{"compound": "Nb2Mo2S3Se2Te3", "space_group": "Pm, monoclinic", "method": "PBE+D3(BJ)", "mass density [g/cm^3]": 6.692, "average nearest-neighbor distance [Å]": 2.511, "unit-cell parameter a [Å]": 5.861, "lattice parameter b [Å]": 3.391, "cell length c [Å]": 12.77, "lattice angle β of the conventional cell [°]": 97.36}
{"compound": "Au4Pb2As2PSb", "space_group": "Cm, monoclinic", "method": "PBEsol", "mass density [g/cm^3]": 10.17, "average nearest-neighbor distance [Å]": 2.485, "unit-cell parameter a [Å]": 11.77, "lattice parameter b [Å]": 3.484, "cell length c [Å]": 12.00, "lattice angle β of the conventional cell [°]": 92.72}
{"compound": "Cs3Cu2AuZr3N6", "space_group": "C222, orthorhombic", "method": "PBEsol", "mass density [g/cm^3]": 6.002, "average nearest-neighbor distance [Å]": 2.290, "unit-cell parameter a [Å]": 5.419, "lattice parameter b [Å]": 16.23, "cell length c [Å]": 6.795, "avg. distance from Cu to its 4 NNs [Å]": 2.090}
{"compound": "Mg12Co5Ni", "space_group": "C222, orthorhombic", "method": "PBEsol", "mass density [g/cm^3]": 3.583, "average nearest-neighbor distance [Å]": 2.606, "unit-cell parameter a [Å]": 5.159, "lattice parameter b [Å]": 8.743, "cell length c [Å]": 13.26, "avg. distance from Ni to its 10 NNs [Å]": 2.620}
{"compound": "Cd3AgZn4", "space_group": "Im-3m, cubic", "method": "PBEsol", "mass density [g/cm^3]": 8.653, "average nearest-neighbor distance [Å]": 2.803, "avg. distance from Ag to its 8 NNs [Å]": 2.803, "avg. distance from Cd to its 8 NNs [Å]": 2.803}
{"compound": "K2AlInTe4", "space_group": "I-42m, tetragonal", "method": "PBEsol", "mass density [g/cm^3]": 4.688, "average nearest-neighbor distance [Å]": 2.905, "unit-cell parameter a [Å]": 8.534, "cell length c [Å]": 7.105, "avg. distance from Al to its 4 NNs [Å]": 2.664, "avg. distance from In to its 4 NNs [Å]": 2.814}
{"compound": "PbGeSi10", "space_group": "P1, triclinic", "method": "PBEsol", "mass density [g/cm^3]": 3.606, "average nearest-neighbor distance [Å]": 2.379}
{"compound": "Pt6GeGa2", "space_group": "P-6, hexagonal", "method": "r²SCAN", "mass density [g/cm^3]": 16.54, "average nearest-neighbor distance [Å]": 2.491, "unit-cell parameter a [Å]": 6.596, "cell length c [Å]": 3.685, "avg. distance from Ga to its 9 NNs [Å]": 2.594}
{"compound": "ScInGa2O6", "space_group": "R3, rhombohedral", "method": "r²SCAN", "mass density [g/cm^3]": 6.031, "average nearest-neighbor distance [Å]": 1.973, "unit-cell parameter a [Å]": 5.225, "cell length c [Å]": 13.81, "avg. distance from In to its 6 NNs [Å]": 2.183, "avg. distance from Ga to its 6 NNs [Å]": 2.023}
{"compound": "Ta2W2Se7Te", "space_group": "Cm", "method": "PBE+D3(BJ)", "mass density [g/cm^3]": 9.249, "average nearest-neighbor distance [Å]": 2.568, "unit-cell parameter a [Å]": 26.19, "lattice parameter b [Å]": 3.383, "cell length c [Å]": 5.862, "lattice angle β of the conventional cell [°]": 102.9}
{"compound": "Al2SbAs", "space_group": "P-4m2, tetragonal", "method": "PBEsol", "mass density [g/cm^3]": 4.002, "average nearest-neighbor distance [Å]": 2.534, "avg. distance from As to its 4 NNs [Å]": 2.501, "avg. distance from Sb to its 4 NNs [Å]": 2.633}
{"compound": "PdAsP", "space_group": "Cc, monoclinic", "method": "LDA", "mass density [g/cm^3]": 6.738, "average nearest-neighbor distance [Å]": 2.308, "unit-cell parameter a [Å]": 6.839, "lattice parameter b [Å]": 5.989, "cell length c [Å]": 5.983, "lattice angle β of the conventional cell [°]": 121.3}
{"compound": "lanthanum scandate (LaScO3)", "space_group": "P21/m, monoclinic", "method": "PBE", "mass density [g/cm^3]": 4.741, "average nearest-neighbor distance [Å]": 2.099, "unit-cell parameter a [Å]": 6.174, "lattice parameter b [Å]": 4.017, "cell length c [Å]": 6.846, "lattice angle β of the conventional cell [°]": 106.9, "measured": "LaScO3 (perovskite, Pnma): density = 5.786 g/cm³ (from unit-cell volume)"}
{"compound": "SiGe7", "space_group": "P-43m", "method": "PBE", "mass density [g/cm^3]": 4.775, "average nearest-neighbor distance [Å]": 2.458, "unit-cell parameter a [Å]": 5.714, "avg. distance from Si to its 4 NNs [Å]": 2.442, "avg. distance from Ge to its 4 NNs [Å]": 2.479}
{"compound": "InAlP2", "space_group": "Cm", "method": "r²SCAN", "mass density [g/cm^3]": 3.689, "average nearest-neighbor distance [Å]": 2.409, "unit-cell parameter a [Å]": 20.87, "lattice parameter b [Å]": 4.005, "cell length c [Å]": 6.582, "lattice angle β of the conventional cell [°]": 90.01}
{"compound": "ZnHgCd2Te4", "space_group": "C2", "method": "PBEsol", "mass density [g/cm^3]": 6.375, "average nearest-neighbor distance [Å]": 2.703, "avg. distance from Zn to its 4 NNs [Å]": 2.638, "avg. distance from Hg to its 4 NNs [Å]": 2.814}
{"compound": "Cs4GaB3Se12", "space_group": "P1, triclinic", "method": "PBE", "mass density [g/cm^3]": 4.111, "average nearest-neighbor distance [Å]": 2.454, "unit-cell parameter a [Å]": 6.442, "lattice parameter b [Å]": 7.809, "cell length c [Å]": 13.17, "avg. distance from B to its 4 NNs [Å]": 2.079}
{"compound": "Ti2NbC3", "space_group": "Immm, orthorhombic", "method": "PBEsol", "mass density [g/cm^3]": 6.042, "average nearest-neighbor distance [Å]": 2.157, "unit-cell parameter a [Å]": 3.078, "lattice parameter b [Å]": 4.348, "cell length c [Å]": 9.229, "avg. distance from Ti to its 6 NNs [Å]": 2.168}
{"compound": "Zr3Si3N8", "space_group": "Pm, monoclinic", "method": "PBEsol", "mass density [g/cm^3]": 4.130, "average nearest-neighbor distance [Å]": 1.823, "unit-cell parameter a [Å]": 8.118, "lattice parameter b [Å]": 3.151, "cell length c [Å]": 8.250, "lattice angle β of the conventional cell [°]": 116.5}
{"compound": "Hf2Al3NbC6", "space_group": "C2, monoclinic", "method": "PBE", "mass density [g/cm^3]": 7.489, "average nearest-neighbor distance [Å]": 2.199, "unit-cell parameter a [Å]": 5.502, "lattice parameter b [Å]": 9.416, "cell length c [Å]": 5.481, "lattice angle β of the conventional cell [°]": 109.7}
{"compound": "CsRbSe3", "space_group": "Cmc21, orthorhombic", "method": "PBEsol", "mass density [g/cm^3]": 4.407, "average nearest-neighbor distance [Å]": 2.827, "unit-cell parameter a [Å]": 7.560, "lattice parameter b [Å]": 11.54, "cell length c [Å]": 7.868, "avg. distance from Rb to its 7 NNs [Å]": 3.551}
{"compound": "YbO", "space_group": "Fm-3m", "method": "PBE", "mass density [g/cm^3]": 11.23}
{"compound": "VMoCo2Si2", "space_group": "P-4m2, tetragonal", "method": "PBE", "mass density [g/cm^3]": 6.466, "average nearest-neighbor distance [Å]": 2.370, "avg. distance from V to its 4 NNs [Å]": 2.362, "avg. distance from Mo to its 4 NNs [Å]": 2.386}
{"compound": "SnGeCSi5", "space_group": "Amm2", "method": "PBEsol", "mass density [g/cm^3]": 4.002, "average nearest-neighbor distance [Å]": 2.201, "unit-cell parameter a [Å]": 3.596, "lattice parameter b [Å]": 8.153, "cell length c [Å]": 9.730, "avg. distance from Ge to its 4 NNs [Å]": 2.599}